Computed values

| Crystal | Symmetry | Case | Functional | Remark | Result |
|---|---|---|---|---|---|
| IrHgS4 | P2/m | - | rev-vdW-DF2 | - | density of states within about 0.2 eV of the Fermi level 0.449 states/eV per atom |
| zirconia | Pnma, no. 62 | lattice parameters set to TiO$_{2}$ values | revTPSS | doubtful | hole mass (harmonic mean over directions) 2.205 m_e |
| Fe$_{13}$Ge$_{3}$ | Pm$\bar{3}$m, no. 221 | uniaxial strain ∥ [111]: -3% | DFT-PBEsol | - | volume 10.9 Å³ per atom |
| C$_{6}$H$_{14}$N$_{4}$O$_{4}$Te$_{2}$ | P$\bar{1}$, no. 2 | at p = 2 GPa | HSE06+D3(BJ) | - | calculated band gap 2.39 eV |
| BaSrRu2Rh4In8 | P2/m | - | PET-OMat-S (machine-learned potential) | - | lowest optical phonon at the zone centre (negative if imaginary) 52.94 cm⁻¹ |
| BiMoN$_{3}$ | Ama2, no. 40 | uniaxial strain ∥ [100]: +1% | DFT-HSE06 | - | calculated band gap 1.36 eV |
| LaBiO$_{4}$ | C2/c, no. 15 | uniaxial strain ∥ [010]: +0.5% | DFT-r2SCAN | - | calculated smallest direct gap 1.436 eV |
| AsP$_{3}$ | R3m, no. 160 | biaxially strained by -2.25% in the (0001) plane, cell otherwise fixed | rev-vdW-DF2 | - | calculated band gap 0.00 eV |